DFT results

PBEsol on HSE06 geometries predicts that Pd on Al's site in wurtzite AlN in P63mc (charge -1, spin 1, about Cs symmetry) has a sum of Al atomic spin populations of 0.11 electrons, a sum of N atomic spin populations of 0.89 electrons and a sum of Pd atomic spin populations of 1.00 electrons.
r2SCAN+rVV10 predicts that the reaction AlMe2Cl → AlMeCl* + Me* (dissociative adsorption) on clean monoclinic HfO2 (-111) surface (1.31 nm² cell) has a zero-point vibrational energy (ZPVE) correction to the adsorption energy prior to reaction of 0.06 eV.
rev-vdW-DF2 predicts that migration of the B atom from a deeper site toward the Si-terminated (021) surface of ZrSi2 (axes c < a < b, 1.6 B atoms/nm², from its most stable site 2.58 to 5.16 Å deep to that up to 2.58 Å deep) (remark: not checked against measurements; metastable, as a structure with a displaced host atom lies lower; the saddle leads to a state with a displaced host atom) has an overall activation barrier Ea (not ZPE-corrected) of 0.62 eV, a ΔE_ZPE (transition state minus initial state) of -0.01 eV and a frequency prefactor evaluated at 300 °C of 4.5e+12 s⁻¹.
r2SCAN ΔSCF predicts that an O atom (neighbours Ga at 1.81 Å (which has 4 O), Ga at 1.87 Å (4 O), Ga at 1.99 Å (5 O); 3.29 Å from the defect) at an O vacancy holding one H (charge +1; as H on metal; the missing O was bonded to 2 In and 1 Ga; nearest metals In at 1.9 Å, In at 2.1 Å, Ga at 2.7 Å, Ga at 3.1 Å and Ga at 3.4 Å) in amorphous mixed oxide of indium, gallium and zinc in the atomic proportions 3:2:1 (remark: not checked against measurements; a learned potential made the glass; without the cell's charged background, about 0.2 eV higher per unit of positive charge) has an oxygen 1s core-level binding energy minus its mean value in the film without defects of 0.42 eV.